PBEsol run on K2MnF2Cl4 (I4/mmm, No. 139) finished: formation enthalpy = -1.9 eV/atom
HSE06 run on CaTiNiAs2 (I-4m2) (remark: doubtful) finished: calculated bandgap = 0.3 eV
PBEsol run on Ca2Au2AsSb (P3m1) finished: average volume per atom = 23 Å3/atom
HSE06 run on Al2PSb (P3m1) finished: calculated direct band gap = 0.939 eV